compound	symmetry	case	theory	calculated band gap [eV]	experimental value
trigonal Al₂Ga₂N₃As	P3m1	-1.2% uniaxial strain parallel to [0001]	DFT-LDA	0.00	-
tetragonal LaRu₂SiP	I4mm	-	r²SCAN	0.00	-
monoclinic Ta₈Nb₃	C2/m	-	GGA-PBEsol	0.00	-
Ga2Se3	Pnma	on the lattice of Sb2Se3	PBE0-1/3	2.62	unstrained Ga2Se3 (β, Cc): band gap = 1.98 eV (300 K, electrical)